Computed values

Cs2NaAlCl6 (space group Fm-3m)
functional: PBEsol
electron effective mass: 0.43 m_0

Cs4BiTaCl12 (space group R-3m), -1% equibiaxial strain in (0001)
functional: PBE0@PBE
computed energy band gap: 3.00 eV

Ag2TaNbO6 (space group P4/m)
functional: PBEsol
V/N: 12.0 Å3/atom

Ag2InScO4 (space group P-3m1)
functional: PBEsol
G_Hill: 35.63 GPa
VRH Young's modulus: 97.98 GPa
C11: 189.5 GPa
C12: 71.18 GPa
C13: 91.38 GPa